formula, system, theory, remark, "Cu 2p3/2 BE (vs. EF, one-point calibration to experiment) [eV]", Cu 2p3/2 relative binding energy (substrate line set to zero) [eV]
Cu(111) (clean surface), "surface Cu atom (bonded to 9 Cu, and to Ge of the adsorbate; 0.1 Å below the adsorbate-free surface's top heavy atom) beside intact adsorbed GeF4, 1.14 nm⁻² coverage", RPBE ΔSCF on r2SCAN+rVV10 geometries, "its lab check passed, but had no case like this; at best metastable, as a reacted form is lower", 932.99, 0.18